We ran HSE06+D3(BJ) on Li2CuF3 (Immm) (under 4.5 GPa) and found that its calculated minimum direct band gap is 3.734 eV. When SrSnO2 (P4mm) is calculated with rev-vdW-DF2, the volume per atom is 16.9 Å3/atom. When Ge2Mn2O5 (P-3m1) is calculated with DFT (LDA), the DOS near EF (about ±0.2 eV) is 0.461 states/eV per atom, the spin polarization near EF is -68.20 % and the largest local magnetic moment (spin contribution) is 2.636 μB. We ran DFT-PBE on an atomically thin sheet of NbO2 and found that its work function φ is 7.05 eV. We ran DFT-PBEsol on C15 CaAl2 (Fd-3m) (at 0.5 GPa) and found that its DOS near EF (about ±0.2 eV) is 0.453 states/eV per atom and its melting temperature is 1470 K. In the lab, CaAl2 (Fd-3m) at ambient pressure shows a melting point of 1353 K. When a sheet of SnPtS2Se2 (+1.2% biaxial strain in its plane) is calculated with HSEsol, the calculated minimum direct band gap is 2.089 eV. We ran Stillinger-Weber (force field) on hexagonal ZnS (under biaxial strain of -2.4% in the (11-20) plane) and found that its strain-induced change in total energy is 8.080 meV per atom and its average in-plane normal stress (+ tensile, − compressive) is -3.031 GPa. We ran RPBE on an atomically thin sheet of GeSe (at the lattice parameters of SnSe) and found that its valence band maximum below the vacuum level is 5.23 eV. We ran PBE0 on rutile (TiO2) (under 3 GPa) and found that its calculated minimum direct band gap is 4.093 eV. Experimentally, TiO2 (rutile, P42/mnm) at ambient pressure has a smallest direct gap of 3.2 eV. When Zn3La2Sb4 (P-43m) (under 1 GPa) is calculated with DFT-PBE, the volume per atom is 36.3 Å3/atom. When W2Nb (I4/mmm) (biaxially strained by +1.6% in the (001) plane, cell otherwise fixed) is calculated with DFT-PBEsol, the DOS near EF (about ±0.2 eV) is 0.432 states/eV per atom. When hcp Cu (under 3 GPa) is calculated with EAM (force field), the lowest ω_opt(Γ) (< 0 if imaginary) is 107.2 cm-1.